{"compound": "GaNiLu", "space_group": "Pnma", "method": "r²SCAN+rVV10", "volume per atom [Å^3/atom]": 16.6}
{"compound": "SnInNaSe₄", "space_group": "I-4", "method": "HSE06", "formation enthalpy [eV/atom]": -0.71}
{"compound": "Ti₂PbO₅", "space_group": "Pmmn", "method": "r²SCAN", "formation enthalpy [eV/atom]": -2.80}
{"compound": "Ni₆TaZr", "space_group": "P-6m2", "method": "the Boltzmann equation for a metal (on r²SCAN's electron-phonon coupling, with PBEsol's spin-orbit correction)", "electron MFP at 300 K (r²SCAN, incl. SOC correction if any) [nm]": 10.7, "ρph(300 K) from r2SCAN with any SOC correction [micro-ohm cm]": 25.65, "line resistivity at 8 nm linewidth and 300 K (square cross-section, r2SCAN with any spin-orbit coupling correction) [micro-ohm cm]": 29.4, "τ_Drude(300 K) [fs]": 20.7, "resistivity along the most resistive direction divided by that along the least resistive (r²SCAN, any spin-orbit correction included)": 1.98, "electrical resistivity due to phonon scattering at 300 K in the direction of highest conductivity (r²SCAN plus any spin-orbit coupling correction) [micro-ohm cm]": 17.21}
{"compound": "Ga₂RhLa₅", "space_group": "I4/mcm", "method": "r²SCAN+rVV10", "density [g/cm3]": 6.90, "energy relative to competing phases [meV atom⁻¹]": 95, "cohesive energy per atom [eV/atom]": 4.63, "electronic density of states at the Fermi level N(EF) [per eV per atom]": 0.94}
{"compound": "Ni2GeO4", "space_group": "Fd-3m", "method": "r²SCAN+U with independent particles and r²SCAN+U's gap, at long wavelengths", "Δn(ω→0) in the IPA": 0.007, "long-wavelength refractive index (IPA)": 2.07}
{"compound": "Hf₄N", "space_group": "Pm-3m", "method": "r²SCAN", "rigidity modulus [GPa]": 86, "modulus of elasticity [GPa]": 218}
{"compound": "Sc₄P₃S", "space_group": "Cmmm", "method": "r²SCAN", "density [g/cm3]": 3.42, "energy relative to competing phases [meV atom⁻¹]": 2, "cohesive energy per atom [eV/atom]": 5.50, "electronic density of states at the Fermi level N(EF) [per eV per atom]": 0.21}
{"compound": "bct Sn", "space_group": "I4/mmm", "system": "(112) surface", "method": "r²SCAN", "remark": "perhaps lowered by a distortion", "surface energy σ [J/m2]": 0.21, "lab value": "Sn (I41/amd): mean surface energy = 0.685 J/m² (solid-vapour, at the melting point)"}
{"compound": "InPd₂Ba", "space_group": "Pmmn", "method": "GGA-PBEsol", "resistivity ρ at 300 K [micro-ohm cm]": 14.5}
{"compound": "RuP", "space_group": "P21/c", "method": "r²SCAN", "calculated band gap Eg [eV]": 0.00}
{"compound": "Cd2Ta2O7", "space_group": "Fd-3m", "method": "r²SCAN, of the electrons alone, at long wavelengths", "Δn": 0.000, "refractive index": 2.270}
{"compound": "Y₄N₃", "space_group": "R-3m", "method": "GGA-PBEsol", "ρel-ph (T = 300 K, lowest-resistivity direction) [micro-ohm cm]": 16.66, "ρ_max/ρ_min over crystal directions": 7.02, "resistivity due to phonon scattering at 77 K, calculated with Ziman's formula [micro-ohm cm]": 1.68, "relative temperature coefficient of the electron-phonon resistivity, d(ln ρ)/dT, at 300 K [% per K]": 0.441, "τ_Drude(300 K) [fs]": 24.1, "PBEsol plasma energy [eV]": 2.95}
{"compound": "YNdCl₃", "space_group": "C2/m", "system": "temperature: 300, mass of: Cl, mass: 126.9", "method": "Boltzmann equation in r²SCAN+rVV10, with Cl's mass set to 126.9", "κl,avg (300 K, BTE, r2SCAN, mass of one element modified) [W/(m K)]": 2.24, "maximum directional κL at 300 K from the r2SCAN phonon Boltzmann transport equation with one element's mass modified [W/(m K)]": 3.45, "lowest directional κL at 300 K (r2SCAN, phonon BTE, mass of one element altered) [W/(m K)]": 1.19, "ratio of maximum to minimum directional lattice thermal conductivity at 300 K from the Boltzmann transport equation with r2SCAN and an altered atomic mass for one element": 2.90, "isotopically pure average lattice thermal conductivity at 300 K (r2SCAN, BTE, one element's mass changed) [W/(m K)]": 2.28, "average frequency-normalised phonon broadening at 300 K from Boltzmann transport in r2SCAN with a modified mass for one element [%]": 1.61}
{"compound": "InAu₂Y₂", "space_group": "P4/mbm", "method": "r²SCAN", "density [g/cm3]": 9.74, "energy relative to competing phases [meV atom⁻¹]": -9, "cohesive energy per atom [eV/atom]": 4.41, "electronic density of states at the Fermi level N(EF) [per eV per atom]": 0.63}
{"compound": "ZrSeS", "space_group": "P-3m1", "method": "HSE06", "calculated band gap Eg [eV]": 0.76, "lab value": "band gap = 1.46 eV (single crystal, n-type, approximate)"}
{"compound": "layered perovskite Nb₂Sr₂O₇", "space_group": "Cmc2₁", "method": "HSE06", "calculated Eg (direct) [eV]": 4.41, "lab value": "band gap = 4.1 eV ((110) layered perovskite)"}
{"compound": "Bi₄In₄K₃", "space_group": "C2/m", "method": "r²SCAN+rVV10", "net magnetization [μB/atom]": 0.00}
{"compound": "Fe₅SiB₂", "space_group": "I4/mcm", "system": "(001) face", "method": "r²SCAN", "surface energy σ [J/m2]": 2.30}
{"compound": "GaPd₂", "space_group": "Pnma", "system": "(112) face", "method": "r²SCAN", "workfunction [eV]": 4.62}
{"compound": "Hg₂Mg₃Ba", "space_group": "C2/m", "method": "phonons alone in r²SCAN, at 300 K", "r2SCAN electron mean free path at 300 K [nm]": 4.8}
{"compound": "NiSrAs₂", "space_group": "Cmcm", "system": "(001) face, non-spin-polarized", "method": "r²SCAN+rVV10", "workfunction [eV]": 3.66}
{"compound": "Sb₂OS₂", "space_group": "P-1", "method": "r²SCAN with independent particles and HSE06's gap, where absorption reaches 1 per μm", "photon energy at which the absorption coefficient reaches 1 μm⁻¹ [eV]": 1.81}
{"compound": "MgRb₄Cl₆", "space_group": "R-3c", "method": "r²SCAN+rVV10", "bulk modulus K [GPa]": 20}
{"compound": "Zr₅S₇", "space_group": "P-1", "method": "r²SCAN", "ratio of the second-largest to the largest principal plasma energy": 0.81, "α_sol (flat surface) [%]": 43, "T_vis (daylight, 10 nm thick film) [%]": 63, "−ε1/ε2 at 633 nm": 1.08, "optical reflectivity at a wavelength of 633 nm [%]": 64, "reflectance difference between polarizations at 633 nm [points]": 9}
{"compound": "Ba3Fe2TiO8", "space_group": "Ama2", "method": "Boltzmann equation in r²SCAN+U", "κC/(κP + κC) at T = 300 K (r2SCAN+U phonon BTE) [%]": 25.20, "mean fractional phonon linewidth ⟨Γ/ω⟩ at T = 300 K from r²SCAN+U [%]": 3.5}
{"compound": "ordered AlSb₀.₅P₀.₅", "space_group": "I-42d", "method": "HSEsol, of the electrons alone, at long wavelengths", "Δn": 0.004, "refractive index": 2.991}
{"compound": "Al₂Zr₃O", "space_group": "P4₁32", "method": "Boltzmann equation in r²SCAN", "proportion of κL due to wave-like phonon tunnelling at 600 K (Boltzmann equation, r2SCAN) [%]": 5.00, "average phonon linewidth-to-frequency ratio at 600 K from the Boltzmann transport equation with r2SCAN [%]": 1.30}
{"compound": "α-KNO₃", "method": "r²SCAN", "density [g/cm3]": 2.16, "energy relative to competing phases [meV atom⁻¹]": -144, "cohesive energy per atom [eV/atom]": 3.89, "lab value": "density = 2.11 g/cm³ (α, 289 K), cohesive energy = 1804.1 kJ/mol (298 K)"}
{"compound": "LiLa2RuO6", "space_group": "P21/c", "method": "r²SCAN, with HSE06's ε∞", "highest Γ-point phonon frequency including LO–TO splitting [cm-1]": 689, "static birefringence": 0.207}
{"compound": "orthorhombic ZnSiN₂", "space_group": "Pna2₁", "method": "HSE06", "HSE06 minimum same-k energy spacing from the lowest conduction band to the next near the conduction band minimum (up to 5 eV) [eV]": 1.86}
{"compound": "Ti₄Ni₁₅O₂₄", "space_group": "P-3m1", "method": "r²SCAN+U", "density [g/cm3]": 5.57, "energy relative to competing phases [meV atom⁻¹]": -4}